First-principles data

## Ni9In7Ga2 (P6/mmm), pair: Ga In
a learned potential results
cost of the cheapest exchange of two atoms by a learned potential, in cells that it relaxed and DFT didn't: -0.09 eV
height of the lowest other order in the smallest cells, or in any if it lies clearly below the crystal, by a learned potential, in cells that it relaxed and DFT didn't: -25 meV per atom

## Sc5Si2S3 (C2/m), pair: S Si
a learned potential results
cost of the cheapest exchange of two atoms by a learned potential, in cells that it relaxed and DFT didn't: 0.31 eV
height of the lowest other order in the smallest cells, or in any if it lies clearly below the crystal, by a learned potential, in cells that it relaxed and DFT didn't: 8 meV per atom

## Ni2PdSn4 (R-3m), pair: Ni Pd
a learned potential results
cost of the cheapest exchange of two atoms by a learned potential, in cells that it relaxed and DFT didn't: 0.25 eV
height of the lowest other order in the smallest cells, or in any if it lies clearly below the crystal, by a learned potential, in cells that it relaxed and DFT didn't: 18 meV per atom

## KNaAu4 (F-43m), pair: K Na
a learned potential results
cost of the cheapest exchange of two atoms by a learned potential, in cells that it relaxed and DFT didn't: -0.15 eV
height of the lowest other order in the smallest cells, or in any if it lies clearly below the crystal, by a learned potential, in cells that it relaxed and DFT didn't: -10 meV per atom

## Sr3Ca2Pt4Zn2P6 (P-3m1), pair: Ca Sr
a learned potential results
cost of the cheapest exchange of two atoms by a learned potential, in cells that it relaxed and DFT didn't: 0.08 eV
height of the lowest other order in the smallest cells, or in any if it lies clearly below the crystal, by a learned potential, in cells that it relaxed and DFT didn't: -5 meV per atom

## Ir4Si3As (Cmc21), pair: As Si
a learned potential results
cost of the cheapest exchange of two atoms by a learned potential, in cells that it relaxed and DFT didn't: 0.07 eV
height of the lowest other order in the smallest cells, or in any if it lies clearly below the crystal, by a learned potential, in cells that it relaxed and DFT didn't: 1 meV per atom